Calculations on MgTi2O5 in Cmcm with DFT (LDA) yield a computed band-gap energy of 2.63 eV. Experimentally, it has a band gap of 3.4 eV (pseudobrookite).
With DFT-PBEsol, we obtain for α-LaC2 a computed band-gap energy of 0.00 eV. Measurements on it find a band gap of 0 eV (tI6 (CaC2 type), a metal, no gap).
With LAK, we obtain for ordered W0.5Mo0.5Ge2 in Cmmm a computed band-gap energy of 0.00 eV.
With DFT-PBEsol, we obtain for ordered Hg0.125Cd0.125Zn0.75Se in P-42m a computed band-gap energy of 0.77 eV.